Simulation summary

Formula & Symmetry & Case & Functional & Volume [Å³ per atom] \\
\hline
BaPbTi2O6 & P4/mmm & - & SevenNet-l3i5 (machine-learned potential) & 13 \\
GaAlN2 & Cm & +2% biaxial strain in the (010) plane & PBE & 12 \\